DFT results

face-centered cubic Co / PBE / magnetic moment 1.65 μB per atom [measured: saturation moment per atom 1.7 μB (fcc, approximate value)]
molysite (FeCl3) (#148) / HSE06 (remark: not the ground state) / magnetic moment 1.25 μB per atom
BaMn2P2, (101)-oriented film, ca. 7 Å thick / RPBE / magnetic moment 0.86 μB per atom
CoMnAs2 (Pmn21), (100) surface, 3.4 Å film / PBE / magnetic moment 0.56 μB per atom
L10 NiFe(1 1 0) surface (#123), thickness t = 7.0 Å / PBEsol / magnetic moment 1.67 μB per atom
MnZn (#221) / PBEsol / magnetic moment 1.39 μB per atom
FeSi, (001)-oriented film, approx. thickness 9 Å, Ru instead of the outermost Fe / PBE / magnetic moment 0.23 μB per atom
NiAs-type CrTe(10-10) surface, thickness t = 7.0 Å / LDA / magnetic moment 1.83 μB per atom
ordered Ge0.5Si0.5CrTe3 (#146) / r2SCAN / magnetic moment 0.60 μB per atom
L12-ordered PtFe3(1 1 1) surface, thickness t = 4.3 Å / PBE / magnetic moment 2.31 μB per atom
MnS2(0 0 1) surface (#227), thickness t = 7.0 Å / PBEsol / magnetic moment 0.89 μB per atom
L10 CoNi (#123) / LDA / magnetic moment 1.10 μB per atom [measured: Co0.5Ni0.5 (alloy, Fm-3m): saturation moment per atom 1.14 μB]